Simulation summary

At the r2SCAN on HSE06 geometries level, a Nb dopant on a Hf site adjacent to an O vacancy in monoclinic HfO2 (P21/c) (charge 0, spin 1/2, on the O site with 4 Hf at a mean 2.20 Å, about C1 symmetry, nucleus: Hf with 7 O at 2.04 to 2.24 Å, 3.56 Å from the atom with the most spin) shows a net unpaired spin inside the atomic Voronoi polyhedron of 0.003 electrons.
According to r2SCAN+rVV10, the band of the skeletal bend at N bonded to two C and Hf (mixed with the skeletal bend at Hf bonded to two N and two O; one mode per cell) at the reacting site before the step (O)2Hf(NEtMe)2* + H2O → (O)2Hf(NEtMe)(OH)* + HNEtMe (earlier: Hf(NEtMe)4 binds at O-H and loses NEtMe as HNEtMe, then the grafted group loses NEtMe as HNEtMe to another O-H) on amorphous SiO2 surface carrying 4.1 × 10¹⁴ OH/cm² (simulation cell of 1.5 nm²) (remark: not checked against measurements; one small patch, and a learned potential made the glass) has an infrared intensity per cell for polarization perpendicular to the surface of 5.5 km/mol.